Simulation summary

SCAN gives ScMoN₃ [#40] a calculated smallest direct gap of 1.617 eV. DFT (PBEsol) predicts that Cs₂AgPBr₆ [#225] has a bulk modulus of 30 GPa.